Computed values

1. HgRh2NiC (P4/mmm): hybrid DFT (HSE06) ΔHf -0.03 eV/atom
2. MoTaC2 (P63/mmc): DFT-LDA ΔHf -0.24 eV/atom
3. Mg4S2SeTe (Cm): DFT (r2SCAN) ΔHf -1.43 eV/atom
4. IrCoCuAl (F-43m): hybrid DFT (HSE06) ΔHf -0.41 eV/atom
5. In2NSb (Pmc21): MACE-MPA-0 (machine-learned potential) ΔHf 0.13 eV/atom
6. HgAg2I4 (I-42m): DFT-LDA (remark: doubtful: it includes the strain energy of another functional's geometry) ΔHf -0.47 eV/atom
7. Hf2ZrSSe5 (Cm): HSE06+D3(BJ) ΔHf -1.59 eV/atom
8. NbPt2Ge3 (Pm): DFT (PBEsol) ΔHf -0.40 eV/atom
9. BaSrAgBi (F-43m): WC ΔHf -0.65 eV/atom
10. SrGe5Te6 (C2/m): rev-vdW-DF2 (remark: doubtful: it includes the strain energy of another functional's geometry) ΔHf -0.35 eV/atom
11. SrLaNO (R3m): DFT (r2SCAN) ΔHf -2.23 eV/atom
12. Hf2N2S (P-3m1): DFT (PBEsol) ΔHf -1.90 eV/atom